First-principles data

Calculations on the band of the Si-O stretch of O bonded to Mo and Si (mixed with the Si-O stretch of OH bonded to Si; 2 modes per cell) at the reacting site after the step O-H* + (O)2MoCl3* → (O)3MoCl2* + HCl (earlier: MoCl5 binds at O-H and loses Cl as HCl, then the grafted group loses Cl as HCl to another O-H) on amorphous SiO₂ surface model (OH coverage = 4.1 nm⁻²) (supercell cross-section 1.5 nm²) with GGA-PBEsol (remark: one small patch, and a learned potential made the glass; the product may have lower forms) yield an average interatomic distance in the bonds that stretch of 1.647 Å.